DFT results

amorphous Nb2O5, reaction Nb-O + HBr → Nb-Br + H-O of one molecule with one Nb-O bond, at one 1.94 Å bond picked as typical, with the attacked Nb bonded to 7 O, and the leaving O to 2 Nb at an angle of 166° to the bond, in the product by r2SCAN+rVV10 (remark: a learned potential made the glass; other bonds change too; the attacked bond doesn't fully break) => distance from the attacked Nb to the leaving O 2.17 Å, distance from the attacked Nb to the molecule's Br 2.74 Å, distance from the molecule's Br to the transferred H 3.22 Å, distance from the leaving O to the transferred H 1.00 Å